Calculated properties

DFT-PBEsol predicts that Rb4IF3 (Pm-3m, #221) has an orientationally averaged effective hole mass (harmonic average) of 1.037 m₀, an isotropic shear modulus μ (Hill approximation) of 8.84 GPa, a Young's modulus E in the Hill approximation of 22.50 GPa, a frequency of the highest optical mode at Γ in the computed cell of 179.6 cm-1, a Poisson's ratio (Hill) of 0.272 and an isotropic aggregate VP of 2.901 km/s. DFT-PBE gives K4ClF3 (Pm-3m) (remark: doubtful) an orientationally averaged effective hole mass (harmonic average) of 3.445 m₀. DFT-PBEsol gives AlB2N2P (I-4m2, #119) (-2.4% biaxial strain in the (001) plane) (remark: doubtful) an orientationally averaged effective hole mass (harmonic average) of 0.340 m₀. DFT (LDA) predicts that α-copper gallium oxide (+3.6% uniaxial strain along [0001], other dimensions held) (remark: doubtful) has an orientationally averaged effective hole mass (harmonic average) of 0.992 m₀.